r²SCAN gives Ca4Au3 (R-3m) a R(450 nm) of 36 %, a R(550 nm) of 70 %, a R(633 nm) of 78 % and a R(650 nm) of 77 %.

r²SCAN gives Ca2Rh2Tl3 (#12) a R(450 nm) of 51 %, a R(550 nm) of 51 %, a R(633 nm) of 54 % and a R(650 nm) of 54 %.

r2SCAN+rVV10 gives AsTe5 (Cmmm) a R(450 nm) of 84 %, a R(550 nm) of 83 %, a R(633 nm) of 84 % and a R(650 nm) of 85 %.

r²SCAN gives SrNi2Ga3 (#63) a R(450 nm) of 45 %, a R(550 nm) of 50 %, a R(633 nm) of 49 % and a R(650 nm) of 49 %.